Sc2Rh6B [Fm-3m, cubic], (111) face, 18.3 Å film by r2SCAN+SOC → electron work function 4.5 eV
HfTaS2Se2 [P2/m, monoclinic], free-standing 2D crystal, 2 layers by rev-vdW-DF2 (remark: doubtful) → electron work function 5.2 eV
Co3Ga [I4/mmm, tetragonal], (100) face, 7.2 Å film by MGGAC → electron work function 4.4 eV
Ru4Ir4Ni [I4/mmm, tetragonal], (001) face, 3.8 Å film by r2SCAN → electron work function 5.2 eV